DFT-r2SCAN predicts that a (100)-oriented BaMnCoP₂ surface (I4̄m2, No. 119) (5.7-Å-thick slab) (remark: doubtful) has a WF of 3.40 eV.
DFT-r2SCAN predicts that a (001)-oriented orthorhombic potassium cyanide surface (Pmmn, No. 59) (10.5-Å-thick slab) has an electron affinity (EA) of 1.49 eV.